Compound; Space group; experimental value; Functional; Remark; Result
ferroelectric LiNbO3; R3c; C44 60 GPa (single crystal), Poisson's ratio 0.25, longitudinal speed of sound 6.57 km/s (acoustic velocity for backward Brillouin scattering), transverse speed of sound 3600 m/s (single crystal, quasi-shear wave, about 5 deg from Z axis in Y-Z plane), Debye temperature 560 K (hexagonal, single crystal); PBEsol; -; "elastic constant C44 58.57 GPa; Poisson's ratio (Hill average) 0.260; longitudinal speed of sound in a polycrystal 6.556 km/s; transverse speed of sound in a polycrystal 3.736 km/s; elastic Debye temperature 564.2 K"
Al1 Cu2 Ni1; P3m1, #156; -; MACE-MPA-0 (machine-learned potential); -; "elastic constant C44 56.32 GPa; Poisson's ratio (Hill average) 0.329; longitudinal speed of sound in a polycrystal 5.351 km/s; transverse speed of sound in a polycrystal 2.704 km/s; elastic Debye temperature 390.6 K"
Ni2 Si1 Te1 Y2; R3m, #160; -; PET-OMat-S+D3(BJ) (machine-learned potential); -; "elastic constant C44 68.78 GPa; Poisson's ratio (Hill average) 0.269; longitudinal speed of sound in a polycrystal 5.179 km/s; transverse speed of sound in a polycrystal 2.913 km/s; elastic Debye temperature 359.7 K"
Ag1 Au3 Ir1 Pt1; P4mm, #99; -; PET-MAD-S 1.6 (machine-learned potential); -; "elastic constant C44 25.32 GPa; highest zone-centre vibration of the computed cell 178.9 cm⁻¹; energy of mixing from PtAg2Au3 and PtIr2Au3 in the P4mm structure 76.01 meV/atom"
Hf1 N2 Zr1; P6̄m2, #187; -; PET-OMat-S (machine-learned potential); -; "elastic constant C44 113.6 GPa; Poisson's ratio (Hill average) 0.253; longitudinal speed of sound in a polycrystal 6.406 km/s; transverse speed of sound in a polycrystal 3.686 km/s; elastic Debye temperature 533.2 K"
C2 Si1 Ta1; P6₃mc, #186; -; SevenNet-l3i5 (machine-learned potential); -; "elastic constant C44 43.55 GPa; Poisson's ratio (Hill average) 0.337; longitudinal speed of sound in a polycrystal 5.920 km/s; transverse speed of sound in a polycrystal 2.937 km/s; elastic Debye temperature 423.4 K"
Ta12 Ti1 Zr1; R3̄, #148; -; EAM (force field); -; "elastic constant C44 55.70 GPa; highest zone-centre vibration of the computed cell 277.4 cm⁻¹; energy of mixing from TiTa6 and ZrTa6 in the R-3 structure -7.652 meV/atom"
C2 Sc1 Ti1; R3̄m, #166; -; PET-OMat-S (machine-learned potential); -; elastic constant C44 124.0 GPa
In2 P1 Sb1; P3m1, #156; -; PBEsol; doubtful; "elastic constant C44 18.96 GPa; Poisson's ratio (Hill average) 0.305; longitudinal speed of sound in a polycrystal 3.921 km/s; transverse speed of sound in a polycrystal 2.078 km/s; elastic Debye temperature 223.0 K"
Hf5 N7 Zr2; R3̄m, #166; -; PET-OMAD-S (machine-learned potential); -; "elastic constant C44 197.1 GPa; Poisson's ratio (Hill average) 0.255"
C1 N1 Zr3; R3̄, #148; -; PET-OMat-S (machine-learned potential); -; elastic constant C44 97.51 GPa
AgInGe2O6; R-3; -; MACE-MPA-0 (machine-learned potential); -; elastic constant C44 0.79 GPa
phenacite-type Ge₃N₄; -; -; PET-OMat-S+D3(BJ) (machine-learned potential); -; elastic constant C44 60.71 GPa
As1 Cl1 Ti1; P3m1, #156; -; PET-MAD-S 1.6+D3(BJ) (machine-learned potential); -; elastic constant C44 17.26 GPa
Fe1 Mn1 Ni2; P4/mmm, #123; -; PBE; -; "elastic constant C44 108.7 GPa; largest spin moment on one atom 3.380 μB; Poisson's ratio (Hill average) 0.301; longitudinal speed of sound in a polycrystal 5.584 km/s; transverse speed of sound in a polycrystal 2.978 km/s; elastic Debye temperature 434.5 K"
As3 Ga2 In3 P2; R3m, #160; -; PBEsol; -; "elastic constant C44 29.76 GPa; Poisson's ratio (Hill average) 0.279; Vickers hardness (empirical estimate) 4.983 GPa; longitudinal speed of sound in a polycrystal 4.572 km/s; transverse speed of sound in a polycrystal 2.532 km/s; elastic Debye temperature 287.8 K"
Ru2 Ta1 Ti1; P4/mmm, #123; -; PET-MAD-S 1.6 (machine-learned potential); -; elastic constant C44 85.29 GPa
Al4 Cu1 Pt3; R3, #146; -; PET-OMAD-S (machine-learned potential); -; "elastic constant C44 58.73 GPa; Poisson's ratio (Hill average) 0.337"
Ga3BP4; R3m; -; PET-OMAD-S (machine-learned potential); -; elastic constant C44 48.58 GPa
Mg1 O6 Si2 Zn1; R3, #146; -; MACE-MPA-0 (machine-learned potential); -; "elastic constant C44 55.91 GPa; Poisson's ratio (Hill average) 0.285; longitudinal speed of sound in a polycrystal 8.252 km/s; transverse speed of sound in a polycrystal 4.524 km/s; elastic Debye temperature 717.1 K"
BiSbSe3; R3m; -; MACE-MPA-0+D3(BJ) (machine-learned potential); -; "elastic constant C44 18.86 GPa; Poisson's ratio (Hill average) 0.302"
Fe3Co4; I4mm; -; MACE-MPA-0 (machine-learned potential); -; "elastic constant C44 143.7 GPa; Poisson's ratio (Hill average) 0.306"
Pt4 Ru1; I4/mmm, #139; -; PET-MAD-S 1.6 (machine-learned potential); -; elastic constant C44 67.33 GPa
C4 Mo1 Si3; P3m1, #156; -; PET-OMat-S (machine-learned potential); -; "elastic constant C44 82.31 GPa; Poisson's ratio (Hill average) 0.266; longitudinal speed of sound in a polycrystal 9.114 km/s; transverse speed of sound in a polycrystal 5.142 km/s; elastic Debye temperature 764.5 K"